{"compound": "α-cristobalite SiO2(101) surface with 4.9 single silanol groups per nm²", "system": "C atom (in C9H17HfN2; bonded to H, 2 C and Hf; one of 5 alike) of the adsorbed product of the step O-H* + HfCp(NMe2)3 → O-Hf(C5H5)(NMe2)2* + HNMe2, adsorbate coverage of 0.61 per nm²", "method": "r²SCAN on r²SCAN+rVV10 geometries", "remark": "the product may have lower forms", "ground-state q_Bader(C) [e]": -0.10, "final-state Bader charge of C, including the core-hole charge [e]": -1.29, "adsorbate Bader electron gain in the core-hole state (overstates charge transfer)": 0.09, "peak-to-peak variation of the initial-state carbon 1s shift among like atoms [eV]": 0.08}
{"compound": "Ru(0001), with a quarter layer of O in hcp hollows (2×2)", "system": "C atom (bonded to H, 2 C and Ru; C-C 1.42 to 1.51 Å, C-Ru 2.21 Å; one of 3 alike) of intact adsorbed (benzene)(1,3-cyclohexadiene)ruthenium, coverage 0.99 per nm²", "method": "r²SCAN on r²SCAN+rVV10 geometries", "ground-state q_Bader(C) [e]": -0.05, "peak-to-peak variation of the initial-state carbon 1s shift among like atoms [eV]": 0.40}
{"compound": "(-111)-oriented monoclinic HfO2 after surface hydroxylation (2.3 × 10¹⁴ terminal and 2.3 × 10¹⁴ bridging OH groups/cm²)", "system": "C atom (in C9H17HfN2O3; bonded to H, O and 2 C; one of 2 alike) of the adsorbed product of the step O-Hf(C5H5)(NMe2)2* + O3 → O-Hf(NMe2)2(C5H5O3)* (earlier: HfCp(NMe2)3 binds at O-H and loses NMe2 as HNMe2), adsorbate coverage of 0.76 per nm²", "method": "r²SCAN on r²SCAN+rVV10 geometries", "remark": "the product may have lower forms", "ground-state q_Bader(C) [e]": 0.49, "final-state Bader charge of C, including the core-hole charge [e]": -0.55, "adsorbate Bader electron gain in the core-hole state (overstates charge transfer)": 0.14}